PdTaNbSe6 in Cm by PBE+D3(BJ) -> lattice parameter a 12.26 angstrom, cell parameter along the b axis 3.344 angstrom, lattice parameter c 10.31 angstrom, ρ_calc 7.446 g/cc, mean NN distance 2.531 angstrom, angle β between the conventional lattice vectors a and c 115.6 °
rock-salt CsH by PBEsol -> lattice parameter a 6.259 angstrom; vs lab value: a = 6.38 Å (NaCl type (B1))
CdHgS2 in P-4m2 by r2SCAN -> lattice parameter a 4.186 angstrom, lattice parameter c 5.891 angstrom
InGaSe3 in R32, substitutional Zn on the Ga site, 1 out of 6 by r2SCAN -> lattice parameter a 6.720 angstrom, lattice parameter c 18.18 angstrom, mean distance between the dopant and its 6 nearest neighbours 2.674 angstrom, volume change per atom 0.057 %
Mg3CdO4 in P4/mmm, substitutional Al on the Mg site (site 2 of 2), -2% biaxial strain in the (001) plane, 1/12 doping by PBEsol -> lattice parameter a 4.308 angstrom, lattice parameter c 4.619 angstrom, mean distance between the dopant and its 6 nearest neighbours 2.064 angstrom, volume change per atom 3.344 %
MnFeNi2 in Pmmm by PBEsol -> lattice parameter a 2.476 angstrom, cell parameter along the b axis 3.535 angstrom, lattice parameter c 4.949 angstrom
Ge2COS in Cc by PBE -> lattice parameter a 9.795 angstrom, cell parameter along the b axis 6.495 angstrom, lattice parameter c 5.751 angstrom, ρ_calc 3.730 g/cc, mean NN distance 1.929 angstrom, angle β between the conventional lattice vectors a and c 92.05 °
Heusler TiFe2Sn in Fm-3m, substitutional Al on the Sn site, doped with 12.5% aluminum by PBEsol -> lattice parameter a 5.944 angstrom, mean distance between the dopant and its 8 nearest neighbours 2.520 angstrom, volume change per atom -1.201 %
Hg2SSe in P3m1, Al substituting for Hg (site 3 of 6), 1 in 18 by PBEsol -> lattice parameter a 4.252 angstrom, lattice parameter c 20.71 angstrom, mean distance between the dopant and its 4 nearest neighbours 2.311 angstrom, volume change per atom -0.802 %
zinc-blende HgSe in F-43m by PBEsol -> lattice parameter a 6.147 angstrom, ρ_calc 7.996 g/cc, mean NN distance 2.662 angstrom, average distance from Se to its 4 nearest neighbors 2.662 angstrom; vs lab value: a = 6.085 Å (zincblende, 300 K), density 8.24 g/cm³ (tiemannite, calculated from X-ray cell)
SnSi2O6 in C2, substitutional Al on the Sn site, 1 out of 4 by PBEsol -> lattice parameter a 9.181 angstrom, cell parameter along the b axis 4.881 angstrom, lattice parameter c 5.645 angstrom, mean distance between the dopant and its 4 nearest neighbours 1.752 angstrom, volume change per atom -0.479 %
3C-GeC by PBE -> lattice parameter a 4.605 angstrom, ρ_calc 5.757 g/cc, mean NN distance 1.994 angstrom, average distance from Ge to its 4 nearest neighbors 1.994 angstrom
MgZnO2 in P4/mmm, Sb substituting for Zn, under +3% of biaxial strain in the (001) plane, 1 in 8 by PBE -> lattice parameter a 3.131 angstrom, lattice parameter c 4.332 angstrom, mean distance between the dopant and its 6 nearest neighbours 2.287 angstrom, volume change per atom 3.584 %
Ti2Nb3N5 in P-6m2, substitutional Hf on the Ti site, doped with 25% hafnium by LDA -> lattice parameter a 2.914 angstrom, lattice parameter c 13.93 angstrom, mean distance between the dopant and its 6 nearest neighbours 2.233 angstrom, volume change per atom 1.975 %
CaMgAsI in Pmm2 by PBEsol -> lattice parameter a 4.496 angstrom, cell parameter along the b axis 4.714 angstrom, lattice parameter c 6.753 angstrom
zinc-blende AlP in F-43m by PBEsol -> lattice parameter a 5.477 angstrom, ρ_calc 2.343 g/cc, mean NN distance 2.372 angstrom, average distance from P to its 4 nearest neighbors 2.372 angstrom; vs lab value: a = 5.463 Å (zincblende, 300 K), density 2.401 g/cm³ (zincblende)